Q: What does HSE06 give for the VPdAu(110) surface (#107) (13.6 Å film)?
A: The electron work function is 4.2 eV.

Q: What does HSE06 give for the PtAu(10-10) surface (#194) (7.3 Å film) (remark: doubtful)?
A: The electron work function is 5.6 eV.

Q: What does r²SCAN give for the Ta₂Ru(101) surface (#123) (12.1 Å film)?
A: The electron work function is 4.2 eV.

Q: What does WC give for the MnRhPtAl(110) surface (#216) (8.6 Å film)?
A: The electron work function is 4.9 eV.

Q: What does GGA-PBEsol give for the TiW₈(110) surface (#139) (20.1 Å film)?
A: The electron work function is 4.9 eV.

Q: What does HSE12s give for the Sc₃Pd₇(100) surface (#12) (7.0 Å film)?
A: The electron work function is 3.6 eV.

Task: estimate the r²SCAN result for the CoNiCu₆(11-20) surface (#156) (5.0 Å film).
Answer: electron work function 4.4 eV

Q: What does HSE03 give for the TaIr₅(010) surface (#65) (17.4 Å film)?
A: The electron work function is 5.0 eV.

Q: What does r²SCAN give for the RuAl₂(010) surface (#70) (8.0 Å film) (remark: doubtful)?
A: The electron work function is 4.8 eV.

Q: What does r²SCAN+SOC give for the (100) surface of Ti5In2Sb (I4/mmm) (10.4 Å film)?
A: The electron work function is 4.1 eV.

Task: estimate the rMS-RPBEl result for a two-dimensional crystal of VSiTe (#129) (1 layer).
Answer: electron work function 4.4 eV

Q: What does GGA-PBEsol give for the Ti₃Ni₅(110) surface (#123) (10.8 Å film)?
A: The electron work function is 4.4 eV.

Q: What does LDA give for the SrSn₂Ge₂(11-20) surface (#164) (9.6 Å film)?
A: The electron work function is 3.8 eV.

Q: What does r²SCAN give for a slab model of the (10-10) surface of Pd₂AuCuSn₄ (about 11 Å thick, with In for the outermost Sn)?
A: The electron work function is 4.1 eV.

Q: What does GGA-PBEsol give for a (100) film of LaAuGaAl2 (about 9 Å thick ({100} on the underlying tetragonal axes), with Zn for the outermost Al)?
A: The electron work function is 3.8 eV.

Task: estimate the r²SCAN result for the anti-ThCr2Si2-type Gd₂BiO₂(100) surface (3.9 Å film) (remark: doubtful).
Answer: electron work function 4.4 eV